Calculated properties

With r²SCAN with HSE06 band edges, we obtain for a missing Na atom (v(Na)) in Na3Ag3W2O6F6 in R-3, no. 148 (Wyckoff site 3a, x = 0, y = 0, z = 0) (remark: further charges may be stable) a (-/0) thermodynamic transition level above the valence band edge of 1.15 eV and a (-/0) thermodynamic transition level below the conduction band edge of 2.87 eV.